{"formula": "dissociation of adsorbed CH3I into adsorbed CH3 and I on the Al/Ni-terminated NiAl(110) surface", "xc": "rev-vdW-DF2", "remark": "this method missed its lab check", "transition-state energy relative to the adsorbed reactant [eV]": 0.52, "transition-state level on the energy profile, with the gas-phase reactant as zero [eV]": 0.03}